compound	symmetry	case	functional	remark	result
MgF2 (magnesium fluoride)	Pa-3	(1 1 0) slab, terminated by F over Mg2F2	DFT-r2SCAN	-	occupied surface-state energy referenced to the valence band top 0.83 eV; energy separation of unfilled surface states below the conduction-band bottom 0.23 eV; mean in-plane tensile surface stress 0.8 N/m
Ga6Sr5O14(0 1 0)	P2_1/c	terminated by a half layer of Sr2Ga2O4 over O	DFT-r2SCAN	-	occupied surface-state energy referenced to the valence band top 0.46 eV; mean in-plane tensile surface stress 0.0 N/m
OsNd2NaO6(0 0 1)	P2_1/c	terminated by a half layer of Nd over O, O, O, NaOs, O, O, O, 2 Nd and O	DFT-r2SCAN	4f levels left out	occupied surface-state energy referenced to the valence band top 0.19 eV; mean in-plane tensile surface stress 0.2 N/m
Ta2Mg2O7(0 0 1)	P-1	terminated by O over O and Ta	DFT-r2SCAN	-	occupied surface-state energy referenced to the valence band top 0.49 eV; mean in-plane tensile surface stress 0.9 N/m
Ho3CuSiS7	P63	(11-20) surface, ending in Ho over HoS	DFT-r2SCAN	4f levels left out	occupied surface-state energy referenced to the valence band top 0.55 eV; energy separation of unfilled surface states below the conduction-band bottom 0.17 eV; mean in-plane tensile surface stress 0.3 N/m
Y(NO3)3 (yttrium nitrate)	P2_1/c	(1 0 1) slab, terminated by a half layer of O over a half layer of N2O4, YO, a half layer of O and NO	r2SCAN+rVV10	-	occupied surface-state energy referenced to the valence band top 0.65 eV; mean in-plane tensile surface stress 0.1 N/m
Sr(NO2)2·H2O(1 0 0)	P2_1	terminated by 2 O (out of O2H) over 2 N (out of N2O), O (out of N2O), N, H (out of O2H) and 2 O	DFT-r2SCAN	-	occupied surface-state energy referenced to the valence band top 0.88 eV; mean in-plane tensile surface stress 0.0 N/m
BaPtP2O8(1 1 0)	C2/m	terminated by O over P, O and 2 O	DFT-r2SCAN	-	occupied surface-state energy referenced to the valence band top 0.22 eV; energy separation of unfilled surface states below the conduction-band bottom 1.30 eV; mean in-plane tensile surface stress 0.1 N/m
Na3ScF6 (sodium hexafluoroscandate)	P2_1/c	(1 0 -1) slab, terminated by F over F	DFT-r2SCAN	-	occupied surface-state energy referenced to the valence band top 0.21 eV; energy separation of unfilled surface states below the conduction-band bottom 0.66 eV; mean in-plane tensile surface stress 0.1 N/m
zinc silicate-III(0 1 1)	-	terminated by O over Zn, O and ZnO	DFT-r2SCAN	-	occupied surface-state energy referenced to the valence band top 0.24 eV; mean in-plane tensile surface stress -0.6 N/m
FeAlF5	Immm	(110) surface, ending in half a plane of F over F and FeAlF2	r2SCAN+U	-	occupied surface-state energy referenced to the valence band top 0.31 eV; energy separation of unfilled surface states below the conduction-band bottom 0.35 eV; mean in-plane tensile surface stress 2.1 N/m
LaAsO4 (lanthanum arsenate)	I4_1/a	(0 0 1) slab, terminated by 2 O over LaAs	DFT-r2SCAN	-	occupied surface-state energy referenced to the valence band top 0.25 eV; mean in-plane tensile surface stress 1.7 N/m
CaMg2N2 (calcium magnesium nitride)	P-3m1	(10-12) slab, terminated by N over Mg	DFT-r2SCAN	-	occupied surface-state energy referenced to the valence band top 0.18 eV; energy separation of unfilled surface states below the conduction-band bottom 1.18 eV; mean in-plane tensile surface stress 0.6 N/m
Al10Ge2O19(1 1 0)	Cmc2_1	terminated by AlO2 over AlO, AlO2 and AlO2	DFT-r2SCAN	-	occupied surface-state energy referenced to the valence band top 0.23 eV; mean in-plane tensile surface stress 1.6 N/m
cubic perovskite HgCsF3(1 1 0)	-	terminated by a half layer of F over CsHgF	DFT-r2SCAN	-	occupied surface-state energy referenced to the valence band top 0.14 eV; mean in-plane tensile surface stress -0.2 N/m
KLiYF5 (KLYF)	P2_1/c	(1 1 -1) slab, terminated by 2 F over K	DFT-r2SCAN	-	occupied surface-state energy referenced to the valence band top 0.13 eV; mean in-plane tensile surface stress 0.5 N/m
Pd2OCl2 (palladium(II) oxychloride)	I4_1/amd	(0 0 1) slab, terminated by a half layer of Pd over Cl	DFT-r2SCAN	-	occupied surface-state energy referenced to the valence band top 0.30 eV; energy separation of unfilled surface states below the conduction-band bottom 0.38 eV; mean in-plane tensile surface stress -0.3 N/m
Ta2K3S11(0 0 1)	C2/c	terminated by KS (out of KS2) over S (out of KS2), K, 2 S, KS, Ta2S2, 2 S, 4 S, 2 S, Ta2S2, KS, 2 S, K, KS2, KS2 and K	r2SCAN+rVV10	-	occupied surface-state energy referenced to the valence band top 0.10 eV; mean in-plane tensile surface stress 0.1 N/m
Zr2O(PO4)2	Cmce	(100) surface, ending in 2 O over Zr2O5P2	DFT-r2SCAN	-	occupied surface-state energy referenced to the valence band top 0.41 eV; mean in-plane tensile surface stress 2.5 N/m
α'-strontium orthosilicate(1 0 0)	-	terminated by a half layer of Sr2O2 over Sr, O, 2 O, Si, Si, 2 O, O, Sr and Sr2O2	DFT-r2SCAN	-	occupied surface-state energy referenced to the valence band top 0.14 eV; energy separation of unfilled surface states below the conduction-band bottom 1.77 eV; mean in-plane tensile surface stress 0.6 N/m
KCdCl3 (potassium cadmium trichloride)	Pnma	(1 0 1) slab, terminated by Cl over K	r2SCAN+rVV10	-	occupied surface-state energy referenced to the valence band top 0.40 eV; mean in-plane tensile surface stress 0.2 N/m
ZnCaSi2O6 clinopyroxene(1 1 0)	-	terminated by O (out of SiO2) over SiO (out of SiO2) and O	DFT-r2SCAN	-	occupied surface-state energy referenced to the valence band top 0.72 eV; energy separation of unfilled surface states below the conduction-band bottom 0.41 eV; mean in-plane tensile surface stress 2.0 N/m
TiLu2O5(0 0 1)	Pnma	terminated by LuO over O	DFT-r2SCAN	-	occupied surface-state energy referenced to the valence band top 0.18 eV; energy separation of unfilled surface states below the conduction-band bottom 0.47 eV; mean in-plane tensile surface stress 2.9 N/m
langasite-type CTGS(10-10)	-	terminated by O over Ca	DFT-r2SCAN	-	occupied surface-state energy referenced to the valence band top 1.22 eV; mean in-plane tensile surface stress -1.0 N/m
RbReO4 (rubidium perrhenate)	I4_1/a	(1 0 1) slab, terminated by O over O, Re and O	DFT-r2SCAN	-	occupied surface-state energy referenced to the valence band top 0.46 eV; mean in-plane tensile surface stress 0.0 N/m
Fe2O5Te(1 0 -1)	P2_1/c	terminated by O over O and Fe	r2SCAN+U	-	occupied surface-state energy referenced to the valence band top 0.37 eV; mean in-plane tensile surface stress 0.1 N/m
Li2CuW2O8	P-1	(12-2) surface, ending in O (out of LiO4) over LiO4, CuW2, LiO3 (out of LiO4) and LiO4	DFT-r2SCAN	-	occupied surface-state energy referenced to the valence band top 0.33 eV; energy separation of unfilled surface states below the conduction-band bottom 0.50 eV; mean in-plane tensile surface stress 1.7 N/m
Sr3Se2S	P-3m1	(10-11) surface, ending in half a plane of Sr over Se, Sr and S	r2SCAN+rVV10	-	occupied surface-state energy referenced to the valence band top 0.20 eV; mean in-plane tensile surface stress 0.2 N/m
HoPO4	I41/amd	(101) surface, ending in Ho over 2 O	DFT-r2SCAN	4f levels left out	occupied surface-state energy referenced to the valence band top 0.39 eV; energy separation of unfilled surface states below the conduction-band bottom 1.99 eV; mean in-plane tensile surface stress 0.9 N/m
SrP2(1 1 -1)	P2_1/c	terminated by P over P and Sr	DFT-r2SCAN	-	occupied surface-state energy referenced to the valence band top 0.13 eV; energy separation of unfilled surface states below the conduction-band bottom 0.60 eV; mean in-plane tensile surface stress 0.5 N/m
Bi2TeO6	Cmce	(001) surface, ending in half a plane of O over O	DFT-r2SCAN	-	occupied surface-state energy referenced to the valence band top 0.22 eV; mean in-plane tensile surface stress 0.5 N/m
La3SbN2(0 1 1)	Pmmn	terminated by Sb over 2 La	DFT-r2SCAN	-	occupied surface-state energy referenced to the valence band top 0.11 eV; mean in-plane tensile surface stress 1.0 N/m